Calculated properties

Ge(111) with one H on each top Ge atom, etch step I2(g) → I (on its neighbour I) + I (on the site's own Ge), with the surface's Ge-I parted (the first reaction of I2 near the Ge-Ge back bond of (*Ge)GeI3; once the site has reacted with 2 HI), 1.25 nm² cell by r²SCAN+rVV10 -> I-I distance at the transition state, a bond that the reaction breaks 3.00 Å, lower bound on the imaginary frequency of the transition state 96 1/cm
α-cristobalite SiO<sub>2</sub>(101) slab with 4.9 single Si–OH groups per square nanometer of surface, reaction Mg-O-H* + TiCl4 → Mg-O-TiCl3* + HCl (next cycle's ligand exchange; following O-H* + MgCp2 → O-Mg(C5H5)* + CpH and then O-Mg(C5H5)* + H2O → O-Mg(OH)* + CpH; the grafted Mg is bonded to two O and one OH of the surface), 1.63 nm² cell by r²SCAN+rVV10 (remark: the reference surface relaxed to a lower form; the starting fragment isn't quite the equation's) -> highest occupied orbital energy E<sub>HOMO</sub> of the reacted slab (vacuum level at zero, any gaseous product desorbed) -7.78 eV, slab LUMO energy relative to vacuum after the reaction step (any gaseous product removed) -3.76 eV, μ<sub>after</sub> − μ<sub>before</sub> for the surface in this step (per cell, outward component, without any gaseous product) -0.81 e Å
scission of the germanium–oxygen bond in Ge(OH)F<sub>2</sub>-OSiH<sub>3</sub> (a molecular model for the oxide of SiGe) by HCl in water, 3 further explicit waters, etchant at 1 mol/L, its parts already together, associative path by B3LYP-D4/C-PCM (remark: this method missed its lab check; another path, with a much lower barrier, may be taken instead) -> ΔG at 25 °C from the lower to the upper of the two points defining the ωB97M-V barrier 34.6 kJ mol⁻¹
α-diarsenic triselenide, Li at the As position, on the 4e site with 3 Se neighbours at a mean 2.42 Å by r²SCAN+rVV10 -> minimum Li–Se interatomic distance in charge state +2 2.61 Å, displacement of Li from the lattice site in charge state +2 1.90 Å, minimum Li–Se interatomic distance in charge state 0 2.62 Å, displacement of Li from the lattice site in charge state 0 1.07 Å, minimum Li–Se interatomic distance in charge state -2 2.50 Å, displacement of Li from the lattice site in charge state -2 0.21 Å